With optB88-vdW, we obtain for Sn₃TlY₁₂ [P4/mmm] (remark: doubtful: it includes the strain energy of another functional's geometry) a formation energy of -0.38 eV/atom.
With BEEF-vdW, we obtain for MnIr₄ [C2/m] (under an applied pressure of 8 GPa) a magnetic moment of 0.00 μB/atom.